First-principles data

According to PET-OMat-S (machine-learned potential), a Mn dopant on a Ru site (7-fold site) in trigonal Ru3Co4Ge2Si2 (space group P3m1) (1 out of 9) has an energy of substitution of -0.06 eV. At the r²SCAN+SOC level, a Rh dopant on an Al site (site 2 of 2) in D022 vanadium trialuminide (1 out of 27) shows an energy of substitution of -0.28 eV.